Calculated properties

* amorphous In-Zn oxide (In:Zn = 2:1), O atom (bonded to 3 In and 1 Zn; 2.68 Å from the defect) at interstitial H (charge +1; as a hydroxyl; nearest metals In at 2.6 Å, In at 2.7 Å, In at 3.0 Å, In at 3.1 Å and In at 3.1 Å): r2SCAN meta-GGA (remark: such values missed their lab check; a learned potential made the glass; includes a lasting rearrangement of the glass) electric quadrupole coupling constant C_Q of the O-17 nucleus 2.15 MHz, EFG asymmetry parameter η 0.50